DFT results

We ran r²SCAN+rVV10 on orthorhombic PbEr2Se4 (Pnma) and found that its Er–Se nearest-neighbor distance is 2.77 angstrom and its Pb–Se nearest-neighbor distance is 3.06 angstrom.
When cubic cadmium nickel oxide (Cd<sub>6</sub>NiO<sub>8</sub>) (Fm-3m, No. 225) is calculated with r²SCAN+U, the Ni–O nearest-neighbor distance is 1.91 angstrom and the Cd–O nearest-neighbor distance is 2.31 angstrom.
When NbPt4 (Imma) is calculated with r2SCAN meta-GGA, the Nb–Pt nearest-neighbor distance is 2.69 angstrom and the d<sub>NN</sub>(Pt–Pt) is 2.69 angstrom.
We ran r2SCAN meta-GGA on Ra2MgB6O12 (R-3) and found that its B–O nearest-neighbor distance is 1.32 angstrom, its Mg–O nearest-neighbor distance is 2.13 angstrom and its Ra–O nearest-neighbor distance is 2.83 angstrom.
We ran r²SCAN+U on monoclinic AgMn<sub>6</sub>(P<sub>3</sub>O<sub>10</sub>)(P<sub>2</sub>O<sub>7</sub>)<sub>2</sub> (P2<sub>1</sub>/m, No. 11) and found that its P–O nearest-neighbor distance is 1.50 angstrom, its Mn–O nearest-neighbor distance is 2.08 angstrom and its Ag–O nearest-neighbor distance is 2.41 angstrom.
When triclinic LiFeV(P<sub>2</sub>O<sub>7</sub>)<sub>2</sub> (P1, No. 1) is calculated with r²SCAN+U, the P–O nearest-neighbor distance is 1.49 angstrom, the V–O nearest-neighbor distance is 1.85 angstrom, the Li–O nearest-neighbor distance is 1.91 angstrom and the Fe–O nearest-neighbor distance is 1.97 angstrom.
When tetragonal Pt<sub>3</sub>AuZn<sub>2</sub> intermetallic (P4/mmm, No. 123) is calculated with r2SCAN meta-GGA, the Pt–Zn nearest-neighbor distance is 2.62 angstrom and the d<sub>NN</sub>(Au–Au) is 2.86 angstrom.
When monoclinic CdTa(BF<sub>4</sub>)F<sub>6</sub> (P2<sub>1</sub>/c, No. 14) is calculated with r2SCAN meta-GGA, the B–F nearest-neighbor distance is 1.40 angstrom, the Ta–F nearest-neighbor distance is 1.86 angstrom and the Cd–F nearest-neighbor distance is 2.28 angstrom.
We ran r²SCAN+rVV10 on Ba6BiSb2Br3 (C2/m) and found that its Ba–Sb nearest-neighbor distance is 3.41 angstrom, its Ba–Bi nearest-neighbor distance is 3.44 angstrom and its Ba–Br nearest-neighbor distance is 3.50 angstrom.
We ran r2SCAN meta-GGA on Rb2NpO3 (Cmc21) and found that its Np–O nearest-neighbor distance is 2.03 angstrom and its Rb–O nearest-neighbor distance is 2.81 angstrom.
We ran r2SCAN meta-GGA on tetragonal Sc<sub>5</sub>NiAg<sub>4</sub> intermetallic (P4/mmm, No. 123) and found that its Sc–Ni nearest-neighbor distance is 2.78 angstrom and its Sc–Ag nearest-neighbor distance is 2.94 angstrom.
When monoclinic RbLi2(IO3)3 (P21/c) is calculated with r2SCAN meta-GGA, the I–O nearest-neighbor distance is 1.80 angstrom, the Li–O nearest-neighbor distance is 1.91 angstrom and the Rb–O nearest-neighbor distance is 2.91 angstrom.
We ran r2SCAN meta-GGA on tetragonal Ca<sub>2</sub>MgAu<sub>7</sub> intermetallic (P-4m2, No. 115) and found that its d<sub>NN</sub>(Au–Au) is 2.69 angstrom, its Mg–Au nearest-neighbor distance is 2.81 angstrom and its Ca–Au nearest-neighbor distance is 3.07 angstrom.
We ran r2SCAN meta-GGA on monoclinic La<sub>6</sub>IrPt<sub>5</sub> intermetallic (C2/m, No. 12) and found that its La–Ir nearest-neighbor distance is 2.92 angstrom and its La–Pt nearest-neighbor distance is 2.99 angstrom.
We ran r2SCAN meta-GGA on monoclinic sodium samarium thulium oxide (Na<sub>3</sub>SmTm<sub>2</sub>O<sub>6</sub>) (C2/m, No. 12) and found that its Tm–O nearest-neighbor distance is 2.25 angstrom, its Sm–O nearest-neighbor distance is 2.34 angstrom and its Na–O nearest-neighbor distance is 2.44 angstrom.
When orthorhombic MnCo<sub>6</sub>Al<sub>5</sub> intermetallic (Cmmm, No. 65) is calculated with r2SCAN meta-GGA, the Co–Al nearest-neighbor distance is 2.45 angstrom and the Mn–Co nearest-neighbor distance is 2.46 angstrom.
We ran r2SCAN meta-GGA on Sc5Zr3 (Pmm2) and found that its Sc–Zr nearest-neighbor distance is 3.19 angstrom, its d<sub>NN</sub>(Zr–Zr) is 3.20 angstrom and its d<sub>NN</sub>(Sc–Sc) is 3.21 angstrom.
When V3Pd5 (Cmmm) is calculated with r2SCAN meta-GGA, the V–Pd nearest-neighbor distance is 2.65 angstrom.
When FeIr (Cm) is calculated with r2SCAN meta-GGA, the Fe–Ir nearest-neighbor distance is 2.55 angstrom.
When tetragonal La<sub>2</sub>ThPN<sub>5</sub> (I4/mcm, No. 140) is calculated with r2SCAN meta-GGA, the P–N nearest-neighbor distance is 1.65 angstrom, the La–N nearest-neighbor distance is 2.49 angstrom and the Th–N nearest-neighbor distance is 2.76 angstrom.
We ran r²SCAN+rVV10 on orthorhombic Rb<sub>2</sub>AgBi intermetallic (Cmcm, No. 63) and found that its Ag–Bi nearest-neighbor distance is 2.77 angstrom and its Rb–Bi nearest-neighbor distance is 3.75 angstrom.
When Ca2La3Pd4 (P21/c) is calculated with r2SCAN meta-GGA, the d<sub>NN</sub>(Pd–Pd) is 2.82 angstrom, the La–Pd nearest-neighbor distance is 2.94 angstrom and the Ca–Pd nearest-neighbor distance is 3.16 angstrom.
We ran r²SCAN+rVV10 on rhombohedral Ba<sub>8</sub>Ag<sub>3</sub>Au intermetallic (R-3m, No. 166) and found that its Ba–Au nearest-neighbor distance is 3.26 angstrom and its Ba–Ag nearest-neighbor distance is 3.32 angstrom.
We ran r²SCAN+rVV10 on KLiAgI3 (P21/m) and found that its Li–I nearest-neighbor distance is 2.74 angstrom, its Ag–I nearest-neighbor distance is 2.86 angstrom and its K–I nearest-neighbor distance is 3.49 angstrom.
When Y4P3S (I4/mmm) is calculated with r2SCAN meta-GGA, the Y–P nearest-neighbor distance is 2.78 angstrom and the Y–S nearest-neighbor distance is 2.82 angstrom.
We ran r2SCAN meta-GGA on monoclinic Sr<sub>2</sub>RhAg intermetallic (P2<sub>1</sub>/m, No. 11) and found that its Rh–Ag nearest-neighbor distance is 2.73 angstrom and its Sr–Rh nearest-neighbor distance is 3.16 angstrom.
When triclinic C<sub>13</sub>H<sub>9</sub>Cl<sub>2</sub>N<sub>5</sub>O<sub>2</sub>S (P-1, No. 2) is calculated with r²SCAN+rVV10, the C–Cl nearest-neighbor distance is 1.72 angstrom.
We ran r2SCAN meta-GGA on Cs2LiAgF4 (I-4) and found that its Li–F nearest-neighbor distance is 1.88 angstrom, its Ag–F nearest-neighbor distance is 2.30 angstrom and its Cs–F nearest-neighbor distance is 2.88 angstrom.
When CaCo6Ge6 (Immm) is calculated with r2SCAN meta-GGA, the Co–Ge nearest-neighbor distance is 2.41 angstrom, the d<sub>NN</sub>(Ge–Ge) is 2.44 angstrom and the Ca–Ge nearest-neighbor distance is 2.71 angstrom.
When cubic HfRhCuGa intermetallic (F-43m, No. 216) is calculated with r2SCAN meta-GGA, the Cu–Ga nearest-neighbor distance is 2.70 angstrom and the Hf–Rh nearest-neighbor distance is 2.70 angstrom.
We ran r2SCAN meta-GGA on tetragonal TmNi2Ge2 (I4/mmm) and found that its Ni–Ge nearest-neighbor distance is 2.32 angstrom and its Tm–Ge nearest-neighbor distance is 3.09 angstrom.
We ran r2SCAN meta-GGA on tetragonal ZrCr<sub>2</sub> intermetallic (I4<sub>1</sub>/amd, No. 141) and found that its d<sub>NN</sub>(Cr–Cr) is 2.57 angstrom and its Zr–Cr nearest-neighbor distance is 2.93 angstrom.